Simulation summary

r2SCAN+rVV10 gives the (101) surface of tetragonal ordered CoGe0.2Si0.8 (space group P4/m, no. 83) (9.7 Å thick layer) a density of states within about 0.2 eV of the Fermi energy of 0.660 states/eV per atom.
rMS-RPBEl predicts that the (110) surface of tetragonal FeTi2 (space group I4/mmm, no. 139) (10.4 Å thick layer) has a density of states within about 0.2 eV of the Fermi energy of 0.885 states/eV per atom.
DFT-LDA gives the (110) surface of MoCu (space group P4/mmm) (9.0 Å film) a density of states within about 0.2 eV of the Fermi energy of 1.147 states/eV per atom.
vdW-DF-cx gives the (110) surface of TaCo4Al5 (space group P4/mmm) (8.0 Å film) a density of states within about 0.2 eV of the Fermi energy of 0.706 states/eV per atom.
GGA-PBEsol gives the (010) surface of orthorhombic Ru2BaO6 (space group Pbam, no. 55) (10.1 Å thick layer) a density of states within about 0.2 eV of the Fermi energy of 0.737 states/eV per atom.
vdW-DF-cx predicts that an isolated sheet of rhombohedral VTi3Te8 (space group R-3m, no. 166) (N = 2 layers) has a density of states within about 0.2 eV of the Fermi energy of 0.609 states/eV per atom, a degree of spin polarisation around EF of 44.71 % and a maximum site-projected spin moment of 1.532 μ_B.
MS0 predicts that a slab model of the (0001) surface of Mo2Ta5 (~13 Å slab cut parallel to the {111} planes of the cubic parent structure) has a density of states within about 0.2 eV of the Fermi energy of 1.117 states/eV per atom.
GGA-PBEsol gives the (0001) surface of hexagonal Ir3V (space group P63/mmc, no. 194) (6.5 Å thick layer) a density of states within about 0.2 eV of the Fermi energy of 1.081 states/eV per atom.
HSE predicts that the (110) surface of Au5Zn4Ge (space group P4/mmm) (9.1 Å film) (remark: doubtful) has a density of states within about 0.2 eV of the Fermi energy of 0.247 states/eV per atom.
GGA-PBEsol gives a slab model of the (100) surface of AlPt8 (~8 Å thick ({110} of the parent cubic lattice), outermost Pt replaced by Ni) a density of states within about 0.2 eV of the Fermi energy of 1.380 states/eV per atom, a degree of spin polarisation around EF of -52.52 % and a maximum site-projected spin moment of 0.712 μ_B.
r²SCAN gives the (11-20) surface of trigonal CuPd2Mg6 (space group P-3m1, no. 164) (4.6 Å thick layer) a density of states within about 0.2 eV of the Fermi energy of 0.505 states/eV per atom.
GGA-PBEsol gives a (11-20) film of CuO2Br (about 9 Å thick (on the ordered crystal's own axes), with Ag for the outermost Cu) a density of states within about 0.2 eV of the Fermi energy of 0.686 states/eV per atom.
GGA-PBEsol predicts that the (110) surface of MnFe2CoNi2 (space group P4/mmm) (3.4 Å film) has a density of states within about 0.2 eV of the Fermi energy of 1.136 states/eV per atom and a degree of spin polarisation around EF of -47.52 %.
GGA-PBEsol gives the (010) surface of η-Sn4Au (space group Ccce, no. 68) (17.6 Å thick layer) (remark: doubtful) a density of states within about 0.2 eV of the Fermi energy of 0.502 states/eV per atom.
GGA-PBEsol predicts that the (100) surface of tetragonal AuRh2Hf2 (space group P4/mbm, no. 127) (7.4 Å thick layer) (remark: doubtful) has a density of states within about 0.2 eV of the Fermi energy of 0.668 states/eV per atom.
WC predicts that the (110) surface of tetragonal CrW3V4 (space group P4/mmm, no. 123) (4.3 Å thick layer) has a density of states within about 0.2 eV of the Fermi energy of 1.619 states/eV per atom.
r2SCAN+rVV10 gives the (010) surface of orthorhombic MoW2Nb2 (space group Fmm2, no. 42) (6.8 Å thick layer) a density of states within about 0.2 eV of the Fermi energy of 0.949 states/eV per atom.
HISS predicts that the (100) surface of orthorhombic InZn2AgSr (space group Imm2, no. 44) (4.3 Å thick layer) has a density of states within about 0.2 eV of the Fermi energy of 0.569 states/eV per atom.
GGA-PBEsol gives a (10-11) film of Au3SnBi3 (about 14 Å thick (on the ordered crystal's own axes), with Sb for the outermost Bi) a density of states within about 0.2 eV of the Fermi energy of 0.397 states/eV per atom.
GGA-PBEsol predicts that a slab model of the (101) surface of CoNb2 (film thickness ~10 Å) has a density of states within about 0.2 eV of the Fermi energy of 1.158 states/eV per atom.
HISS+SOC predicts that the (110) surface of tetragonal La2MgN2 (space group I4/mmm, no. 139) (10.6 Å thick layer) has a density of states within about 0.2 eV of the Fermi energy of 0.244 states/eV per atom.
HSE predicts that the (010) surface of IrCo (space group Pnma) (8.4 Å film) has a density of states within about 0.2 eV of the Fermi energy of 0.422 states/eV per atom, a degree of spin polarisation around EF of 4.89 % and a maximum site-projected spin moment of 2.403 μ_B.
DFT-LDA gives tetragonal RuGeSi (space group P4/nmm, no. 129) a density of states within about 0.2 eV of the Fermi energy of 0.289 states/eV per atom.
r²SCAN gives a (110) film of HfTiNbSn (about 12 Å thick) a density of states within about 0.2 eV of the Fermi energy of 0.908 states/eV per atom.